Computed values

* initially bare monoclinic WO3(001), after replacing 5.5 O per nm² by 2 Cl each, 1.08 nm² cell: r2SCAN+rVV10 (remark: a rebuilt layer, which a real surface needn't reach) E_HOMO of the slab's top half (vs. vacuum level) -7.70 eV, E_CBM − E_vac for the slab's top half -6.44 eV
* initially bare tetragonal SrTiO3(001), TiO2-ended, after adsorbing 9.9 HCl per nm², 1.21 nm² cell: HSE06//r2SCAN+rVV10 (remark: a rebuilt layer, which a real surface needn't reach) E_HOMO of the slab's top half (vs. vacuum level) -8.59 eV, E_CBM − E_vac for the slab's top half -5.26 eV
* Si(111):F (one F atop each top-layer Si atom) at an added F coverage of 3.5 per nm², 1.15 nm^2 surface supercell: r2SCAN+rVV10 (remark: a rebuilt layer, which a real surface needn't reach; this method missed its lab check on level shifts) E_HOMO of the slab's top half (vs. vacuum level) -6.59 eV, E_CBM − E_vac for the slab's top half -5.27 eV
* GaN(10-10), with one OH on each top Ga and one H on each top N, after adsorbing 1.0 HCl per nm², 0.99 nm² cell: r2SCAN+rVV10 (remark: a rebuilt layer, which a real surface needn't reach) E_HOMO of the slab's top half (vs. vacuum level) -6.36 eV, E_CBM − E_vac for the slab's top half -3.68 eV
* restructured bare (0001) surface of β-Si3N4 following adsorption of 0.7 molecules of HF per square nanometer, 1.50 nm^2 surface supercell: r2SCAN+rVV10 E_HOMO of the slab's top half (vs. vacuum level) -6.21 eV, E_CBM − E_vac for the slab's top half -2.96 eV
* 4H-SiC(000-1) terminated by one H per top-layer C atom, after adsorption of 2.0 HCl nm⁻², 0.98 nm^2 surface supercell: HSE06//r2SCAN+rVV10 (remark: a rebuilt layer, which a real surface needn't reach; on the hexagonally stacked one of this polytype's two terraces; r2SCAN+rVV10 missed its lab check on level shifts) E_HOMO of the slab's top half (vs. vacuum level) -5.82 eV, E_CBM − E_vac for the slab's top half -2.31 eV